We ran r²SCAN+rVV10 on a surface Ru atom (bonded to O and 9 Ru, and to Zn of the adsorbate; 1.1 Å below the adsorbate-free surface's top heavy atom; one of 2 alike) beside reacted ZnEt2 (split into C2H5Zn (on Ru) and C2H5 (on Ru)) on 0.25 ML O(hcp)/Ru(0001)-(2×2) (areal coverage of 0.57 per square nanometer) (remark: other products may be lower) and found that its bond length Ru-O is 2.02 Å, its shortest bond length Ru-Ru is 2.55 Å, its longest bond length Ru-Ru is 2.83 Å and its bond length Ru-Zn (to the adsorbate) is 2.62 Å.